First-principles data

CaSnO3/SrHf0.5Sn0.5O3 on SrHf0.5Sn0.5O3(001) / a dielectric-dependent hybrid + spin-orbit coupling / valence band offset ΔEv (positive if lower in the second layer): 0.003 eV / calculated bandgap of the first layer: 4.466 eV / calculated bandgap of the second layer: 6.754 eV
BaTiO3/Sr0.5Ca0.5Sn0.25Ti0.75O3 on BaTiO3(001) / a dielectric-dependent hybrid + spin-orbit coupling / valence band offset ΔEv (positive if lower in the second layer): 0.331 eV / calculated bandgap of the first layer: 3.187 eV / calculated bandgap of the second layer: 3.889 eV
KTaO3/BiAlO3 on Ba0.5Pb0.5GeO3(001) / a dielectric-dependent hybrid + spin-orbit coupling / valence band offset ΔEv (positive if lower in the second layer): -0.523 eV / calculated bandgap of the first layer: 3.871 eV / calculated bandgap of the second layer: 2.863 eV
junction between BiSc0.25Lu0.75O3 and SrHf0.25Sn0.75O3, coherently strained to (001)-oriented SrHf0.25Sn0.75O3 / a dielectric-dependent hybrid + spin-orbit coupling / valence band offset ΔEv (positive if lower in the second layer): 1.445 eV / calculated bandgap of the first layer: 3.557 eV / calculated bandgap of the second layer: 5.275 eV